Computed values

* ordered In0.5Ga0.5S0.75Te0.25 in Pm, no. 6, neutral antisite tellurium on the indium sublattice (6-fold site), 32-atom cell, chemical potentials of the pure elements: GGA-PBEsol (remark: doubtful: it relaxed to a cell whose proportions differ from the given one's by over 8%) defect formation energy 1.6 eV